Calculated properties

DFT (PBEsol) run on Ba8CaZn7As8F8 in I-4m2 finished: magnetization M = 0.0 μB per atom
hybrid DFT (HSE06) run on CdAlSbTe in Pmn21, No. 31 finished: magnetization M = 0.0 μB per atom
DFT (r2SCAN) run on Pd4AuB in C2/c finished: magnetization M = 0.0 μB per atom
DFT (r2SCAN) run on V5Ir in Cmmm, No. 65 finished: magnetization M = 0.0 μB per atom
r²SCAN+rVV10 run on Hg7Cd24GaSe32 in P-43m finished: magnetization M = 0.0 μB per atom
DFT (r2SCAN) run on Sc6RuTe2 in P-62m finished: magnetization M = 0.0 μB per atom
DFT (r2SCAN) run on Nb4GaC2 in P63/mmc, No. 194 finished: magnetization M = 0.0 μB per atom
r²SCAN+rVV10 run on CaPtBi2 in P4/nmm, No. 129 finished: magnetization M = 0.0 μB per atom
revTPSS run on NiSi2 in Fm-3m finished: magnetization M = 0.0 μB per atom
DFT (r2SCAN) run on LiBiO2 in Pbcm finished: magnetization M = 0.0 μB per atom
r²SCAN0 run on Hf7OsO16 in Fm-3m, No. 225 finished: magnetization M = 0.0 μB per atom
r²SCAN+rVV10 run on Cs2Li2As in R-3m, No. 166 finished: magnetization M = 0.0 μB per atom